When orthorhombic PdPt2Au2 in Pmmn, no. 59 is calculated with r²SCAN, the average volume per atom is 16.1 Å³/atom.